Pbcn Hf$_{0.5}$Zr$_{0.5}$O$_2$ (010) slab in vacuum (6 cation layers), indexed on a 4.9 × 5.7 × 5.2 Å cell, Hf and Zr in alternate planes, bare by HSE06 on r2SCAN+rVV10 geometries (remark: not checked against measurements; the k-mesh can miss a band edge) -> electron affinity E$_{ea}$ of the termination with the higher vacuum energy, using the bulk conduction band edge 2.45 eV, electron affinity (EA) based on the bulk conduction band edge, on the side where the vacuum level is lower 2.14 eV